Simulation summary

compound & system & method & remark & result \\
\hline
isolated slab with 8 metal-atom layers built from bulk ferroelectric Pca21 HfO$_{2}$ in the (011) orientation & polar axis c, with 1 × (O replaced by 2 Cl) on each face per 37 Å² cell & one-shot HSE06 on r2SCAN+rVV10 orbitals and geometries & not checked against measurements & energy of the crystal that it was cut from relative to the bulk monoclinic (P21/c) phase 71.9 meV per cation \\
Si$_{3}$Ge (P-4m2) containing 1.5×10²¹ Bi atoms/cm³ in place of 12.5% of the Ge atoms & ordered alloy, periodic array of neutral dopants, at the undoped r2SCAN lattice, no spin-orbit coupling & TASK on r2SCAN geometries & not checked against measurements & Fermi level above the conduction band edge (undoped host with as many electrons in rigid bands) 0.611 eV; density of states at the Fermi level (undoped host with as many electrons in rigid bands) 6.1e+21 per eV per cm³ \\
Σ27 (115)[1-10] symmetric tilt grain boundary in diamond-cubic C & - & r²SCAN & not checked against measurements & work of cleaving the perfect crystal on the boundary's planes 14.45 J/m² \\
adsorbed Cl atom on the bare (111) surface of iridium & coverage 0.98 per nm² & r2SCAN+rVV10 & - & deformation energy of the surface 0.14 eV; interaction energy of the deformed adsorbate and surface -3.40 eV; nonlocal dispersion term of the adsorption energy -0.22 eV; zero-point energy change on adsorption 0.03 eV; highest harmonic wavenumber of the adsorbate 245 cm-1 \\